Computed values

formula  space group  case  experimental value  theory  result
Ga5P4As  Cm  Mg substituting for Ga (site 2 of 5), 1 in 15  undoped GaP0.8As0.2 (alloy, F-43m): band gap = 2.06 eV (polycrystal, indirect, photovoltaic and luminescence)  PBE  calculated maximum bandgap in the neighbourhood of the Fermi energy 1.489 eV; calculated ε(lowest unoccupied) − ε(highest occupied) 0.000 eV
Sc2InGaO6  R3  -  -  PBEsol  heat of formation -2.69 eV/atom
TaNbP2  Imm2  Ge substituting for P (next to 4 Nb and 2 Ta), 1 in 18  -  PET-OMat-S+D3(BJ) (machine-learned potential)  ΔE_sub 1.89 eV
yttrium niobate(100) slab  P21, no. 4  thickness t = 15.3 Å  -  optB86b-vdW  electron affinity χ 4.41 eV